Calculated properties

At the PBEsol level, the band of the O-H stretch of weakly hydrogen-bonded OH bonded to Ga (one mode per cell) at the reacting site after the step O-H* + SiMe3(NMe2) → O-SiMe3* + HNMe2 on GaAs(110) with 1 ML OH atop surface Ga and 1 ML H atop surface As (one per site) (in-plane cell area of 1.4 nm²) (remark: the product may have lower forms) shows a mean length of the stretching bonds of 0.976 Å.
At the ωB97X-D3(BJ) level, the gas-phase abstraction Cu(P(CH3)3)(acac) + H → Cu(P(CH2)(CH3)2)(acac) + H2 (acac: acetylacetonate) shows a reaction entropy at 298 K and 1 bar of 12.9 J/(mol K) and a zero-point contribution to the reaction enthalpy of -7.2 kJ/mol.
At the r²SCAN molecular dynamics level, one impact of a neutral 5 eV F atom on bare Cu(111) slab (normal incidence, aim line 0.71 Å off one topmost Cu and 1.90 Å off a second topmost Cu, 0 K) (remark: not checked against measurements; a longer run might end differently; one trajectory, not a mean) shows a relaxed depth of the F that stays (below the host's highest atom, negative above it) of -1.5 Å and a number of the slab's bonds left broken (between the atoms that remain, after relaxing) of 0.00.
According to r²SCAN+rVV10, an interfacial Ge dangling bond (Si₂Ge back-bonds) at SiO₂ on unstrained Si₀.₂₅Ge₀.₇₅(001) (0.9 Å into the Si0.25Ge0.75 from interface 1, total charge 0, reaction: Ge• + H2O → Ge-OH + H) (remark: one path at one site in one model; the released atom ends up bonded, not free; not checked against measurements) has an energy of the initial state relative to the neutral dangling bond alone and H2O in the gas of -0.39 eV and an energy of the transition state relative to the neutral dangling bond alone and H2O in the gas of 0.59 eV.
At the HSE06 level, S on O's site next to interstitial Li in alpha-quartz SiO2 (P3221) (net spin 0 μB at charge +1 and 1 μB at charge 0) (remark: a lower electronic state was found; one charge is never the lowest (negative U); the pair isn't bound at some charges; one vibration describes it poorly; such barriers missed their lab check, and real ones can be far lower) shows a classical capture barrier from the configuration-coordinate curves (hole capture at charge 0) of 1.98 eV.
At the optB88-vdW//rev-vdW-DF2 level, Si₂H₆(ads) → SiH₃SiH₂(ads) + H(ads) on iPr-dad-precovered (0.6 nm⁻²) Co/Si-terminated CoSi(100) (1.56 nm² cell, iPr-dad: 1,4-diisopropyl-1,4-diazabutadiene) (remark: the same calculation in rev-vdW-DF2 missed its lab check on clean surfaces' barriers; the clean surface's value is doubtful; the clean surface's cell may differ in width) shows an energy of the transition state less that on the clean surface, both relative to the gas of -0.08 eV.
According to r²SCAN on HSE06 geometries, a defect pair of a B atom occupying a Si lattice site and a B atom occupying a Si lattice site (BSi–BSi) in zircon-type hafnium silicate (charge -1, spin 1/2, about C1 symmetry, nucleus: Hf with 8 O at 2.08 to 2.37 Å, 2.32 Å from the atom with the most spin) (remark: this charge is never the stable one; the isotropic part lacks core polarization) has an isotropic ¹⁷⁷Hf hyperfine coupling a of -11.6 MHz and an axial ¹⁷⁷Hf hyperfine coupling b (A∥ = a + 2b) of -0.52 MHz.
At the r²SCAN level, Si on Al's site in theta-Al2O3 (C2/m) (on the Al site with 4 O neighbours at a mean 1.77 Å, net spin 1 μB at charge 0 and 0 μB at charge -1) (remark: one charge is never the lowest (negative U); such energies were too low in their lab check) shows a vertical photoionization energy (electron release from charge -1) of 2.07 eV and a vertical emission energy if radiative (hole capture at charge -1) of 3.50 eV.
According to LDA, a bilayer of GaSe-type GaInSe2 (Se-Ga-In-Se from the bottom) on GaSe-type GaInSe2 (Se-In-Ga-Se from the bottom) midway between AbbA BaaB and AbbA CbbC stacking (registry given bottom first, anions in caps) (remark: not checked against measurements) has an energy relative to AbbA BaaB stacking of 14.97 meV per unit cell and an interlayer spacing between the facing atomic planes of 3.156 Å.
According to harmonic transition-state theory on optB88-vdW//rev-vdW-DF2, the reaction Ir(C2H4)2(acac)* → Ir(C2H4)(acac)* + C2H4* on Ir(211) precovered with 7.7 NH per nm² (1.82 nm² cell, acac: acetylacetonate) (remark: the same calculation in rev-vdW-DF2 missed its lab check on clean surfaces' barriers; the barrier may be far too high, as the path may not begin at the reactant's lowest pose; may be too fast, as any rise to the separated fragments isn't counted) has a log10 of the forward rate constant in s⁻¹ (200 °C) of 7.1, a log10 of the forward rate constant in s⁻¹ (300 °C) of 8.3 and a log10 of the forward rate constant in s⁻¹ (400 °C) of 9.1.
At the optB86b-vdW on r²SCAN geometries level, Os migration by the vacancy mechanism in Pd2Si (P-62m) (on Pd's site, paired with a vacancy of Pd) (remark: not checked against measurements) shows a solute-vacancy binding energy (positive if they attract) of 0.20 eV.
According to r²SCAN + transition-state theory with a kT/h prefactor, an oxygen vacancy close to the interface between amorphous SiO₂ and (2̄01) β-Ga₂O₃ (1.7 Å into the β-Ga2O3 from interface 1, total charge 0, reaction: the O vacancy + H2 → 2 H on its cations) (remark: one path at one site in one model; not checked against measurements) has a log10 of the zero-point-corrected reverse rate per second (at 125 °C) of -11.5 and a log10 of the zero-point-corrected reverse rate per second (at 400 °C) of -1.3.
According to r²SCAN, the H interstitial near the SiO₂/4H-SiC(112̄0) interface (z = 4.3 Å into a-SiO₂ (z = 0 at interface 1), nearest bonded atoms 1 O at q = +1 and 1 Si at q = -1) (remark: one site in one model; its rebonding leaves an atom further out short of a bond; the H stays a proton, with its electrons on the stack's own atoms; not converged with the cell's size; the same calculation in HSE06 missed its lab check) has an effective correlation energy U (charge 0) of -0.58 eV.
According to PBEsol on HSE06 geometries, F on O's site next to Y on Hf's site in HfZrO4 (Pc) (polar orthorhombic phase, Hf and Zr in alternate (001) planes, charge +1, spin 1/2, on the O site with 2 Hf and 1 Zr at a mean 2.11 Å, about C1 symmetry, nucleus: Hf with 7 O at 2.00 to 2.25 Å, 3.13 Å from the atom with the most spin) (remark: a lower, rearranged state exists) has a net spin on the atom (in its Voronoi cell) of -0.004 electrons.
At the HSE06 level, N on B's site in BN (F-43m) (charge -1, spin 1/2, about Cs symmetry, nucleus: N with 4 B at 1.54 to 1.57 Å, 2.38 Å from the atom with the most spin, mean of 2 alike) shows an isotropic ¹⁴N hyperfine coupling a of 8.26 MHz, an axial ¹⁴N hyperfine coupling b (A∥ = a + 2b) of 1.11 MHz, a quadrupole coupling eQVzz/h of ¹⁴N of -0.39 MHz, a field-gradient asymmetry η of 0.04, a net spin on the atom (in its Voronoi cell) of 0.019 electrons and a net s spin on the atom (in its PAW sphere) of 0.003 electrons.
According to HISS, Sr on Hf's site next to a vacancy of O in monoclinic HfO2 (P21/c) (on the O site with 3 Hf neighbours at a mean 2.08 Å, net spin 1 μB at charge +1 and 0 μB at charge 0) (remark: one charge is never the lowest (negative U)) has a mass-weighted displacement ΔQ between the charge states (+1/0) of 3.47 amu^½ Å and a largest displacement of an atom between the charge states (+1/0) of 0.24 Å.
At the r²SCAN with a full core hole level, an O atom (neighbours Zn at 1.90 Å (which has 4 O), Zn at 1.93 Å (4 O), In at 2.11 Å (6 O)) in amorphous In-Ga-Zn oxide (In:Ga:Zn = 2:1:3) (defect-free, quenched sample 4, 1 eV broadening, energy scale calibrated to ZnO's measured peak) (remark: not checked against measurements; a learned potential made the glass) shows a peak cross-section of the O K-edge absorption (1st of 3 peaks) of 0.84 Mb, a peak cross-section of the O K-edge absorption (2nd of 3 peaks) of 0.98 Mb and a peak cross-section of the O K-edge absorption (3rd of 3 peaks) of 0.34 Mb.
At the G0W0@ωB97X-D3(BJ)//ωB97X-D3(BJ) level, gaseous LaCl3(py) (name: trichloro(pyridine)lanthanum) (remark: not checked against measurements) shows a binding energy of occupied level 7 (counted from the highest, with levels of like energy grouped) of 14.4 eV, a binding energy of occupied level 8 (counted from the highest, with levels of like energy grouped) of 15.2 eV, a binding energy of occupied level 9 (counted from the highest, with levels of like energy grouped) of 15.6 eV, a binding energy of occupied level 10 (counted from the highest, with levels of like energy grouped) of 16.2 eV, a binding energy of occupied level 11 (counted from the highest, with levels of like energy grouped) of 17.4 eV and a binding energy of occupied level 12 (counted from the highest, with levels of like energy grouped) of 17.6 eV.
At the r²SCAN molecular dynamics level, the recoil ejection of Cl from the surface of Si(100)-(2×1):H surface (initially one H per dimer atom) with HCl added at a coverage of 5.1 nm⁻² (outermost Cl coordinated to 1 Si of the surface, one run after a 4.585 eV kick straight out along the normal, lateral cell area 1.18 nm², 0 K) shows a gain in potential energy (at 297.62 fs) of 3.37 eV and a gain in potential energy (at 471.42 fs) of 3.82 eV.
According to HSE06 ΔSCF on r²SCAN geometries, Be on Ga's site next to a vacancy of O in beta-Ga2O3 (C2/m) (charge +1, on the O site with 3 Ga at 1.84 to 1.94 Å and the Ga site with 4 O at 1.84 to 1.87 Å, atom: Ga with 5 O at 1.89 to 2.02 Å, 2.2 Å from the defect) (remark: such values missed their lab check, which had only other elements) has a core-level Ga 2p binding-energy shift (relative to the same site in the perfect crystal) of 0.90 eV and a core-level Ga 2p binding-energy shift (relative to the mean over Ga's sites in the perfect crystal) of 0.86 eV.
According to r²SCAN, an In atom (with a share of the trapped electrons; neighbours O at 2.16, 2.19, 2.24, 2.28 and 2.30 Å; nearest metal In at 3.06 Å; 2.09 Å from the defect) at an O vacancy with one H 2.8 Å away (charge -1; as H on metal; the missing O was bonded to 4 In; the metals nearest to the vacant site are In at 1.8 Å, In at 2.1 Å, In at 2.1 Å, In at 2.6 Å and In at 3.7 Å) in non-crystalline In₂O₃ (remark: a learned potential made the glass; it may ionize in a larger cell; metals trap two of the electrons, and in HSE06 such forms are almost never as stable as charge +1) has a gain of s electrons in the atom's sphere (relative to the same atom without the defect) of 0.05.
According to LAK with a full core hole on r²SCAN geometries, an O atom (neighbours Zn at 1.93 Å (which has 4 O), In at 2.04 Å (5 O), In at 2.20 Å (6 O)) in amorphous In-Ga-Zn-O (In:Ga:Zn = 2:1:2) (no defects, quench #6, broadening = 1 eV, energy calibrated to expt. ZnO peak) (remark: such values missed their lab check; a learned potential made the glass) has an onset of the O K-edge absorption (where the cross-section reaches 0.25 Mb) of 531.15 eV, a centroid of the O K-edge absorption (over 528 to 548 eV) of 538.24 eV, a peak energy of the O K-edge absorption (1st of 5 peaks) of 532.9 eV, a peak energy of the O K-edge absorption (2nd of 5 peaks) of 535.1 eV, a peak energy of the O K-edge absorption (3rd of 5 peaks) of 539.6 eV and a peak energy of the O K-edge absorption (4th of 5 peaks) of 542.9 eV.
According to B3LYP-D4/C-PCM, the first intermediate in the aqueous cleavage of the Si-O bond of Si(OH)F2-OSiH3 (a cluster model of SiO2) by OH⁻ (6 further explicit waters, etchant at 1 mol/L, associative path; at this point: adduct) has a Si-O distance (bond to the leaving group) of 1.657 Å.
According to rev-vdW-DF2, SnSSe (S-Sn-Se from the top) on ZrSe₂ halfway between AbC AcB and AbC BaC stacking (stacking listed bottom to top, anions in uppercase, layers strained to a common in-plane lattice constant) (remark: not checked against measurements) has an electrostatic potential step (vacuum above minus below) of -298.9 mV.
At the HSE06 on r²SCAN geometries level, a Zn atom (bonded to 4 O; 3.43 Å from the defect) at an O vacancy holding one H (charge +1; as H on metal; the missing O was bonded to 1 In and 3 Zn; nearest metals In at 2.0 Å, Zn at 2.1 Å, Zn at 2.3 Å, Zn at 3.1 Å and Zn at 3.2 Å) in amorphous In-Zn-O with In:Zn = 1:5 (remark: such values missed their lab check; a learned potential made the glass) shows a quadrupole coupling C_Q of ⁶⁷Zn of -7.2 MHz.
According to PBEsol on HSE06 geometries, a defect pair of a Ti atom occupying a Si lattice site and a Cl atom occupying a C lattice site (TiSi–ClC) in 4H-silicon carbide (P6₃mc, hexagonal) (4H polytype, charge 0, spin 1/2, on the quasi-cubic site of C and the quasi-cubic site of Si, about Cs symmetry, nucleus: Si with 4 C at 1.83 to 1.90 Å, 3.23 Å from the atom with the most spin, mean of 2 alike) (remark: the ground state is unsure) has a net spin on the atom (in its Voronoi cell) of 0.007 electrons.
According to RPBE//r²SCAN+rVV10, the etch step (*C)2CH2 + H(g) → (*C)CH3 + *C• (H• breaking the C-C back bond; once the site has reacted with 1 H2) on hydrogen-terminated diamond(111), one H atom per top C (surface area of 0.88 nm² per cell) (remark: not checked against measurements) has an adsorption energy before reaction (negative if bound) of 0.06 eV.
At the optB86b-vdW on r²SCAN geometries level, interstitial Be in Nb2N (P-31m) (remark: not checked against measurements) shows a solution energy (against bulk Be) of 1.96 eV.
According to r²SCAN+rVV10, pyridine adsorbed on bare Ag(111) (coverage 0.87 per nm², intact) has a shortest bond from adsorbate N to surface Ag of 2.37 Å.
At the level of a mean-field microkinetic model on RPBE//rev-vdW-DF2 (worse than guessing on published processes), Hf(N(CH₃)₂)4/SiH₂I₂ thermal ALD of HfSi on the Si-terminated HfSi(210) surface (axes b < c < a) (doses: 10 Pa for 2 s then 100 Pa for 10 s, with 5 s purges) (remark: this model missed its lab check; growth from the precursor alone may be false; the model has no sink for the precursor's carbon, so any that stays limits growth; some by-products' volatility is assumed; saturation is unsure, as dense layers rebuild the surface; no growth of HfSi; that may be false, as this functional puts deposition too far uphill) shows a net Hf growth per cycle (400 °C) of 0.00 atoms/nm² and a net Si growth per cycle (400 °C) of 0.00 atoms/nm².
According to HSE06, substitutional Cu (CuGe) in Ge (germanium) (at the measured lattice, charge -1, spin 1, about C3v symmetry, nucleus: Ge with 4 Ge at 2.45 to 2.46 Å, 8.0 Å from the atom with the most spin, mean of 6 alike) (remark: the ground state is unsure; probably depends on the cell's size; sensitive to the k-mesh; the isotropic part lacks core polarization) has an isotropic ⁷³Ge hyperfine coupling a of -0.53 MHz and an axial ⁷³Ge hyperfine coupling b (A∥ = a + 2b) of -0.55 MHz.
At the r²SCAN on r²SCAN+rVV10 geometries level, an N atom (in C6H18N3Zr; bonded to 2 C and Zr) of the adsorbed product of the step Zr(NMe2)4 → Zr(NMe2)3* + NMe2* on pristine TiN(100) (0.86 nm⁻² coverage) (remark: the program warned about the relaxation's electronic state; the product may have lower forms; the hole is probably overscreened in this small cell) shows a Bader charge of N (with the core hole, counting its charge) of -1.21 e and an adsorbate's gain of Bader electrons with the core hole (which overstates the charge transfer) of 0.76.